Computed values

NaAlSi [P4/nmm, no. 129], +1% equibiaxial strain in (001) by GGA-PBEsol -> lowest optical phonon at the zone centre (negative if imaginary) 104.1 cm⁻¹
LiMgLa2Ru2Si4 [C222, no. 21], -1.5% equibiaxial strain in (001) by GGA-PBEsol -> density of states within about 0.2 eV of the Fermi level 0.721 states/eV per atom, energy relative to the unstrained cell 5.029 meV/atom, mean in-plane stress, positive in tension -3.013 GPa
MoWSb3 [Cm, no. 8], P = 2 GPa by SCAN -> density of states within about 0.2 eV of the Fermi level 0.393 states/eV per atom
Mo2V2S3Te5 [P3m1] by rVV10 -> bulk modulus 43 GPa
In3GaTe2S2 [F222, no. 22] by MACE-MPA-0 (machine-learned potential) -> volume 29.6 Å³ per atom
Cu4Ge2SeSTe4 [Cm, no. 8] by MS-B86bl -> density of states within about 0.4 eV of the Fermi level 0.291 states/eV per atom
MoWSi4 [P4/nmm, no. 129], -1% equibiaxial strain in (001) by HSE -> calculated band gap 0.00 eV
Pd2CuIn [P4/mmm, no. 123] by GGA-PBEsol -> reflectance at 589 nm 61.15 %, refractive index at 589 nm 2.266, extinction coefficient at 589 nm 3.559, refractive index at 193 nm 1.435, extinction coefficient at 193 nm 1.618
SrCa3Au4 [P3m1, no. 156] by PET-OMat-S (machine-learned potential) -> energy of formation -0.60 eV per atom
Hf2OF5 [Immm] by GGA-PBEsol -> energy of formation -3.51 eV per atom
Ca2AgCuS2F2 [P-4m2, no. 115] by optB88-vdW -> volume 16.2 Å³ per atom
Ba2BiBr [R-3m], on the lattice of Ba2BiI by r²SCAN -> elastic constant C33 20.42 GPa, elastic constant C44 7.09 GPa, Poisson's ratio (Hill average) 0.253, longitudinal speed of sound in a polycrystal 2.299 km/s, transverse speed of sound in a polycrystal 1.322 km/s, elastic Debye temperature 120.8 K